DFT results

Ir3Sn4 (R-3m) was studied in PET-OMAD-S (machine-learned potential) (remark: without LO-TO splitting), where its highest optical phonon frequency at Γ equals 191 cm-1.
Within PBEsol, MoPt3Cu2 (#123) (remark: without LO-TO splitting) is found to have a highest optical phonon frequency at Γ of 239 cm-1.
Within MACE-MPA-0 (machine-learned potential), Ti2Pt2Pd (#127) (remark: without LO-TO splitting) is found to have a highest optical phonon frequency at Γ of 298 cm-1.
CrIr2Zn (#123) was studied in PBEsol (remark: without LO-TO splitting), where its highest optical phonon frequency at Γ equals 299 cm-1.